Formula & Case & Functional & Remark & Result \\
\hline
HfO₂(1̄11) (monoclinic, hydroxylated, terminal OH 2.3/nm², bridging OH 2.3/nm²) & reaction O-H* + Ru(EtCp)2 → O-Ru(EtCp)* + EtCpH (Ru(EtCp)2 = bis(ethylcyclopentadienyl)ruthenium) at a full inhibitor layer of (dimethylamino)trimethylsilane (bound by SiMe3(NMe2) + H* → SiC3H9* + C2H7N; 3.1 per nm²), less one molecule per cell,, simulation cell cross-section 1.31 nm² & r²SCAN+rVV10 & the reference layer relaxed to a lower form & q_Bader of the reacting O atom at the transition state -1.27 e; q_Bader of the reacting H atom at the transition state 0.08 e; q_Bader of the reacting Ru atom at the transition state 0.79 e; q_Bader of the reacting C atom at the transition state 0.00 e \\
a-Al₂O₃ (7.2 OH/nm²) bearing O-Ru(EtCp)* formed by O-H* + Ru(EtCp)(NC4H4) → O-Ru(EtCp)* + C4H4NH & reaction Ru(EtCp)* + H2 → RuH(EtCp)* + H* (with that H on an atom that held the fragment), simulation cell cross-section 1.11 nm² & r²SCAN+rVV10 & one patch of a glass that a learned potential made; the precursor's own reaction is doubtful; the reference surface relaxed to a lower form; the slab has a lower form & q_Bader of the reacting O atom at the transition state -1.57 e; q_Bader of the reacting Ru atom at the transition state 0.73 e \\
a-SiO₂ with a surface OH coverage of 4.1 per nm² & reaction O-[C10H23Si]* + HfCl4 → O-HfCl3* + [C10H23Si]Cl at a full inhibitor layer of (dimethylamino)dimethyl(octyl)silane (bound by SiMe2(nOct)(NMe2) + H* → SiC10H23* + C2H7N; 2.8 per nm²), simulation cell cross-section 1.45 nm² & r²SCAN+rVV10 & an unconfirmed saddle; one patch of a glass that a learned potential made; the slab has a lower form & q_Bader of the reacting O atom at the transition state -1.55 e; q_Bader of the reacting Si atom at the transition state 2.88 e; q_Bader of the reacting Hf atom at the transition state 2.52 e; q_Bader of the reacting Cl atom at the transition state -0.67 e \\
clean TiN (100) facet & reaction [C6H5O3P]H* + MoCl5 → [C6H5O3P]MoCl4* + HCl at a full inhibitor layer of phenylphosphonic acid (bound by PhPO3H2 → PC6H6O3* + ½ H2; 4.5 per nm²), less one molecule per cell,, simulation cell cross-section 1.78 nm² & r²SCAN+rVV10 & an unconfirmed saddle & q_Bader of the reacting O atom at the transition state -1.49 e; q_Bader of the reacting H atom at the transition state 0.37 e; q_Bader of the reacting Mo atom at the transition state 1.96 e; q_Bader of the reacting Cl atom at the transition state -0.31 e \\